DFT results

TaNb4W5 in P4/mmm; HSE06; bulk modulus B0 256 GPa
Ga₂Al₂AsSb₃ in Pmm2, orthorhombic, Pmm2 order; r2SCAN; mean atomic volume 27.5 Å3/atom
SrSc₂S₃O in Cmc2₁, orthorhombic, +0.75% biaxial strain in the (001) plane; vdW-DF2; calculated electronic band gap 1.09 eV
Nb₂MoReSe₈ in P3m1, trigonal, -2% biaxial strain in the (0001) plane; GFN1-xTB (tight binding) (remark: doubtful: it relaxed to a cell whose proportions differ from the given one's by over 8%); mean atomic volume 17.9 Å3/atom